## MnAl (Pm-3m), +1.6% biaxial strain in the (001) plane
HSE06 hybrid DFT results
remark: doubtful
energy relative to the unstrained cell: 1.057 meV/atom
mean in-plane stress, positive in tension: 1.298 GPa